Crystal  Symmetry  Theory  Result
monoclinic CdAg$_{2}$Na$_{2}$Cl$_{6}$  C2/m, monoclinic  r²SCAN  Cd-site V$_{zz}$ -5.01 ×10²¹ V/m²; electric field gradient asymmetry η at the cadmium nucleus 0.19
triclinic PdLi$_{2}$NaCl$_{6}$  P1, triclinic  r²SCAN  Na-site V$_{zz}$ -0.50 ×10²¹ V/m²; electric field gradient asymmetry η at the sodium nucleus 0.40; size of the Na NMR quadrupolar coupling C$_{Q}$ 1.27 MHz; highest zero-field quadrupole resonance frequency of the Na nuclei 0.650 MHz
monoclinic Mg$_{2}$LiKBr$_{6}$  C2/c, monoclinic  r²SCAN+rVV10  K-site V$_{zz}$ -1.42 ×10²¹ V/m²; electric field gradient asymmetry η at the potassium nucleus 0.18; size of the K NMR quadrupolar coupling C$_{Q}$ 2.08 MHz; highest zero-field quadrupole resonance frequency of the K nuclei 1.04 MHz; Li-site V$_{zz}$ -0.062 ×10²¹ V/m²; electric field gradient asymmetry η at the lithium nucleus 0.21
tetragonal Ni$_{12}$MnSb$_{3}$  P4/mmm, tetragonal  r²SCAN  Mn-site V$_{zz}$ 0.88 ×10²¹ V/m²; electric field gradient asymmetry η at the manganese nucleus 0.00; size of the Mn NMR quadrupolar coupling C$_{Q}$ 7.05 MHz; highest zero-field quadrupole resonance frequency of the Mn nuclei 2.11 MHz
orthorhombic ZnPt$_{6}$Pd$_{5}$  Immm, orthorhombic  r²SCAN  Zn-site V$_{zz}$ 0.30 ×10²¹ V/m²; electric field gradient asymmetry η at the zinc nucleus 0.59; size of the Zn NMR quadrupolar coupling C$_{Q}$ 0.881 MHz; highest zero-field quadrupole resonance frequency of the Zn nuclei 0.249 MHz
tetragonal CuYOSe  P4/nmm, tetragonal  r²SCAN  Y-site V$_{zz}$ 7.48 ×10²¹ V/m²; electric field gradient asymmetry η at the yttrium nucleus 0.00; Cu-site V$_{zz}$ -0.59 ×10²¹ V/m²; electric field gradient asymmetry η at the copper nucleus 0.00; size of the Cu NMR quadrupolar coupling C$_{Q}$ 3.12 MHz; highest zero-field quadrupole resonance frequency of the Cu nuclei 1.56 MHz
C5H5NICl  P-1  r²SCAN+rVV10  N-site V$_{zz}$ 1.86 ×10²¹ V/m²; electric field gradient asymmetry η at the nitrogen nucleus 0.12; size of the N NMR quadrupolar coupling C$_{Q}$ 0.921 MHz; highest zero-field quadrupole resonance frequency of the N nuclei 0.719 MHz; I-site V$_{zz}$ 5.23 ×10²¹ V/m²; electric field gradient asymmetry η at the iodine nucleus 0.21
monoclinic Sn$_{7}$Cu$_{2}$La$_{6}$  C2/m, monoclinic  r²SCAN  Cu-site V$_{zz}$ 1.03 ×10²¹ V/m²; electric field gradient asymmetry η at the copper nucleus 0.12; size of the Cu NMR quadrupolar coupling C$_{Q}$ 5.46 MHz; highest zero-field quadrupole resonance frequency of the Cu nuclei 2.74 MHz
tetragonal Pt$_{9}$Co$_{2}$Mn  P4/mmm, tetragonal  r²SCAN  Mn-site V$_{zz}$ -0.20 ×10²¹ V/m²; electric field gradient asymmetry η at the manganese nucleus 0.00; size of the Mn NMR quadrupolar coupling C$_{Q}$ 1.56 MHz; highest zero-field quadrupole resonance frequency of the Mn nuclei 0.469 MHz; Co-site V$_{zz}$ 0.28 ×10²¹ V/m²; electric field gradient asymmetry η at the cobalt nucleus 0.00
tetragonal ZnAg$_{4}$  I4/mmm, tetragonal  r²SCAN  Zn-site V$_{zz}$ -1.29 ×10²¹ V/m²; electric field gradient asymmetry η at the zinc nucleus 0.00; size of the Zn NMR quadrupolar coupling C$_{Q}$ 3.80 MHz; highest zero-field quadrupole resonance frequency of the Zn nuclei 1.14 MHz
Zr3CBi  Cmcm  r²SCAN  C-site V$_{zz}$ -0.21 ×10²¹ V/m²; electric field gradient asymmetry η at the carbon nucleus 0.92; Bi-site V$_{zz}$ -9.78 ×10²¹ V/m²; electric field gradient asymmetry η at the bismuth nucleus 0.52; size of the Bi NMR quadrupolar coupling C$_{Q}$ 99.8 MHz; highest zero-field quadrupole resonance frequency of the Bi nuclei 16.3 MHz
monoclinic MgP$_{3}$O$_{9}$  Cc, monoclinic  r²SCAN  Mg-site V$_{zz}$ 0.65 ×10²¹ V/m²; electric field gradient asymmetry η at the magnesium nucleus 0.97; size of the Mg NMR quadrupolar coupling C$_{Q}$ 3.11 MHz; highest zero-field quadrupole resonance frequency of the Mg nuclei 0.826 MHz
NaPbIn2I6  R3  r²SCAN+rVV10  Na-site V$_{zz}$ 0.02 ×10²¹ V/m²; Pb-site V$_{zz}$ 0.47 ×10²¹ V/m²; electric field gradient asymmetry η at the lead nucleus 0.00
monoclinic C$_{12}$H$_{2}$AgCl$_{2}$N$_{4}$  P2/c, monoclinic  r²SCAN+rVV10  Cl-site V$_{zz}$ 35.9 ×10²¹ V/m²; electric field gradient asymmetry η at the chlorine nucleus 0.13; size of the Cl NMR quadrupolar coupling C$_{Q}$ 71.0 MHz; highest zero-field quadrupole resonance frequency of the Cl nuclei 35.6 MHz
tetragonal Cu$_{2}$RhZr  I4/mmm, tetragonal  r²SCAN  Cu-site V$_{zz}$ -1.66 ×10²¹ V/m²; electric field gradient asymmetry η at the copper nucleus 0.00; size of the Cu NMR quadrupolar coupling C$_{Q}$ 8.82 MHz; highest zero-field quadrupole resonance frequency of the Cu nuclei 4.41 MHz
YSc2PtGa3Ge2  Amm2  r²SCAN  Y-site V$_{zz}$ -1.14 ×10²¹ V/m²; electric field gradient asymmetry η at the yttrium nucleus 1; Sc-site V$_{zz}$ -0.68 ×10²¹ V/m²; electric field gradient asymmetry η at the scandium nucleus 0.16; size of the Sc NMR quadrupolar coupling C$_{Q}$ 3.59 MHz; highest zero-field quadrupole resonance frequency of the Sc nuclei 0.768 MHz
monoclinic AuPd$_{8}$As$_{2}$  C2/m, monoclinic  r²SCAN  As-site V$_{zz}$ -5.05 ×10²¹ V/m²; electric field gradient asymmetry η at the arsenic nucleus 0.93; size of the As NMR quadrupolar coupling C$_{Q}$ 38.0 MHz; highest zero-field quadrupole resonance frequency of the As nuclei 21.6 MHz
GaZn3YBaO7  P6_3mc  r²SCAN  Zn-site V$_{zz}$ -4.60 ×10²¹ V/m²; electric field gradient asymmetry η at the zinc nucleus 0.50; size of the Zn NMR quadrupolar coupling C$_{Q}$ 13.6 MHz; highest zero-field quadrupole resonance frequency of the Zn nuclei 3.90 MHz; Ga-site V$_{zz}$ 2.10 ×10²¹ V/m²; electric field gradient asymmetry η at the gallium nucleus 0.00
orthorhombic Al$_{2}$GaLa  Amm2, orthorhombic  r²SCAN  Ga-site V$_{zz}$ 0.96 ×10²¹ V/m²; electric field gradient asymmetry η at the gallium nucleus 0.87; size of the Ga NMR quadrupolar coupling C$_{Q}$ 3.98 MHz; highest zero-field quadrupole resonance frequency of the Ga nuclei 2.23 MHz
rhombohedral Mg$_{3}$YCs$_{2}$F$_{12}$  R$\bar{3}$m, rhombohedral  r²SCAN  Cs-site V$_{zz}$ -0.77 ×10²¹ V/m²; electric field gradient asymmetry η at the cesium nucleus 0.00; size of the Cs NMR quadrupolar coupling C$_{Q}$ 0.064 MHz; highest zero-field quadrupole resonance frequency of the Cs nuclei 0.014 MHz; Y-site V$_{zz}$ 5.65 ×10²¹ V/m²; electric field gradient asymmetry η at the yttrium nucleus 0.00
Li2BaHfS4  I-42m  r²SCAN  S-site V$_{zz}$ -0.99 ×10²¹ V/m²; electric field gradient asymmetry η at the sulfur nucleus 0.42; size of the S NMR quadrupolar coupling C$_{Q}$ 1.66 MHz; highest zero-field quadrupole resonance frequency of the S nuclei 0.854 MHz
orthorhombic PdTaGe  Pnma, orthorhombic  r²SCAN  Ta-site V$_{zz}$ -5.84 ×10²¹ V/m²; electric field gradient asymmetry η at the tantalum nucleus 0.26; size of the Ta NMR quadrupolar coupling C$_{Q}$ 448 MHz; highest zero-field quadrupole resonance frequency of the Ta nuclei 95.2 MHz; Pd-site V$_{zz}$ -2.01 ×10²¹ V/m²; electric field gradient asymmetry η at the palladium nucleus 0.48
monoclinic MnCr$_{3}$As$_{4}$  P2/m, monoclinic  r²SCAN  Mn-site V$_{zz}$ -2.26 ×10²¹ V/m²; electric field gradient asymmetry η at the manganese nucleus 0.12; size of the Mn NMR quadrupolar coupling C$_{Q}$ 18.1 MHz; highest zero-field quadrupole resonance frequency of the Mn nuclei 5.40 MHz
trigonal ScCuTe$_{2}$  P3m1, trigonal  r²SCAN+rVV10  Cu-site V$_{zz}$ -1.02 ×10²¹ V/m²; electric field gradient asymmetry η at the copper nucleus 0.00; size of the Cu NMR quadrupolar coupling C$_{Q}$ 5.45 MHz; highest zero-field quadrupole resonance frequency of the Cu nuclei 2.73 MHz; Sc-site V$_{zz}$ -0.043 ×10²¹ V/m²; electric field gradient asymmetry η at the scandium nucleus 0.00
DyRhIn5  P4/mmm  r²SCAN  Rh-site V$_{zz}$ -0.12 ×10²¹ V/m²; electric field gradient asymmetry η at the rhodium nucleus 0.00
TmPdGa2  Cmcm  r²SCAN  Pd-site V$_{zz}$ 3.80 ×10²¹ V/m²; electric field gradient asymmetry η at the palladium nucleus 0.99; size of the Pd NMR quadrupolar coupling C$_{Q}$ 60.6 MHz; highest zero-field quadrupole resonance frequency of the Pd nuclei 16.1 MHz; Ga-site V$_{zz}$ 3.85 ×10²¹ V/m²; electric field gradient asymmetry η at the gallium nucleus 0.25
LaPtGeO  P4/nmm  r²SCAN  La-site V$_{zz}$ 8.27 ×10²¹ V/m²; electric field gradient asymmetry η at the lanthanum nucleus 0.00; size of the La NMR quadrupolar coupling C$_{Q}$ 41.2 MHz; highest zero-field quadrupole resonance frequency of the La nuclei 8.83 MHz; O-site V$_{zz}$ 0.28 ×10²¹ V/m²; electric field gradient asymmetry η at the oxygen nucleus 0.00
tetragonal NpRbCsO$_{4}$  I4mm, tetragonal  r²SCAN+U  Cs-site V$_{zz}$ -1.95 ×10²¹ V/m²; electric field gradient asymmetry η at the cesium nucleus 0.00; size of the Cs NMR quadrupolar coupling C$_{Q}$ 0.162 MHz; highest zero-field quadrupole resonance frequency of the Cs nuclei 0.035 MHz; Rb-site V$_{zz}$ 0.96 ×10²¹ V/m²; electric field gradient asymmetry η at the rubidium nucleus 0.00
trigonal UAcCeS$_{6}$  P$\bar{3}$1c, trigonal  r²SCAN+rVV10  Ac-site V$_{zz}$ 6.82 ×10²¹ V/m²; electric field gradient asymmetry η at the actinium nucleus 0.00; S-site V$_{zz}$ 0.29 ×10²¹ V/m²; electric field gradient asymmetry η at the sulfur nucleus 0.57; size of the S NMR quadrupolar coupling C$_{Q}$ 0.493 MHz; highest zero-field quadrupole resonance frequency of the S nuclei 0.259 MHz
tetragonal Al$_{3}$ZnCa  I$\bar{4}$m2, tetragonal  r²SCAN  Ca-site V$_{zz}$ 1.03 ×10²¹ V/m²; electric field gradient asymmetry η at the calcium nucleus 0.00; size of the Ca NMR quadrupolar coupling C$_{Q}$ 1.02 MHz; highest zero-field quadrupole resonance frequency of the Ca nuclei 0.218 MHz; Zn-site V$_{zz}$ -2.67 ×10²¹ V/m²; electric field gradient asymmetry η at the zinc nucleus 0.00
tetragonal Ga$_{2}$IrSc$_{3}$  P4/mmm, tetragonal  r²SCAN  Ga-site V$_{zz}$ 0.39 ×10²¹ V/m²; electric field gradient asymmetry η at the gallium nucleus 0.00; size of the Ga NMR quadrupolar coupling C$_{Q}$ 1.63 MHz; highest zero-field quadrupole resonance frequency of the Ga nuclei 0.815 MHz
BaPdCuSn2  P4/nmm  r²SCAN  Ba-site V$_{zz}$ 4.06 ×10²¹ V/m²; electric field gradient asymmetry η at the barium nucleus 0.00; size of the Ba NMR quadrupolar coupling C$_{Q}$ 23.2 MHz; highest zero-field quadrupole resonance frequency of the Ba nuclei 11.6 MHz; Pd-site V$_{zz}$ -1.72 ×10²¹ V/m²; electric field gradient asymmetry η at the palladium nucleus 0.00